First-principles data

r2SCAN+rVV10 run on initially clean Al(111) after adsorption of 10.9 Cl atoms per nm², reaction 1/2 Cl2(g) → Cl(surface), 0.83 nm² cell (remark: this method missed its lab check; a rebuilt layer, which a real surface needn't reach) finished: mean reaction energy (from zero up to this coverage) = -2.34 eV, mean reaction energy (from 7.3 per nm² up to this coverage) = -2.32 eV
r2SCAN+rVV10 run on initially clean Cu(111) after adsorption of 18.2 H atoms per nm², reaction 1/2 H2(g) → H(surface), 0.66 nm² cell (remark: this method missed its lab check) finished: mean reaction energy (from zero up to this coverage) = -0.24 eV, mean reaction energy (from 13.7 per nm² up to this coverage) = 0.02 eV
r2SCAN+rVV10 run on (0001)-oriented α-quartz SiO2 taken from a bare surface of siloxane bridges to a loading of 7.0 adsorbed HF per nm², reaction HF(g) → HF(surface, split or whole), 1.44 nm² cell (remark: not checked against measurements; a rebuilt layer, which a real surface needn't reach) finished: mean reaction energy (from zero up to this coverage) = -1.21 eV, mean reaction energy (from 4.9 per nm² up to this coverage) = -0.74 eV
r2SCAN+rVV10 run on rearranged form of bare β-Si3N4(0001), after replacing 2.0 N per nm² by 3 F each, reaction N(surface) + 3/2 F2(g) → 3 F(surface) + 1/2 N2(g), 1.50 nm² cell (remark: not checked against measurements; a rebuilt layer, which a real surface needn't reach; its edge-sharing tetrahedra may be unusually reactive) finished: mean reaction energy (from zero up to this coverage) = -16.72 eV
RPBE//r2SCAN+rVV10 run on Si(100)-(2×1) with one OH and one H on each dimer, all OH on the same side of the dimer row, after replacing 3.4 OH per nm² by Cl, reaction OH(surface) + 1/2 Cl2(g) → Cl(surface) + 1/2 O2(g) + 1/2 H2(g), 1.18 nm² cell (remark: r2SCAN+rVV10 missed its lab check on metals) finished: mean reaction energy (from zero up to this coverage) = 1.27 eV
HSE06//r2SCAN+rVV10 run on initially unmodified, bare monoclinic HfO2(-111) in which 3.1 O per square nanometre have each given way to 2 Cl, reaction O(surface) + Cl2(g) → 2 Cl(surface) + 1/2 O2(g), 1.31 nm² cell (remark: not checked against measurements) finished: mean reaction energy (from zero up to this coverage) = -0.78 eV
r2SCAN+rVV10 run on hydroxyl-terminated monoclinic-phase ZrO2(-111) carrying 4.5 bridging OH groups per nm², after 0.8 OH groups per nm² were each replaced by one Cl, reaction OH(surface) + HCl(g) → Cl(surface) + H2O(g), 1.33 nm² cell (remark: not checked against measurements) finished: mean reaction energy (from zero up to this coverage) = -0.64 eV
HSE06//r2SCAN+rVV10 run on originally bare (0001) face of alpha-Al2O3 with 10.2 oxygen atoms removed per square nanometer and 2 F put in place of each, reaction O(surface) + 2 HF(g) → 2 F(surface) + H2O(g), 1.37 nm² cell (remark: not checked against measurements; a rebuilt layer, which a real surface needn't reach) finished: mean reaction energy (from zero up to this coverage) = -1.90 eV, mean reaction energy (from 7.3 per nm² up to this coverage) = -1.33 eV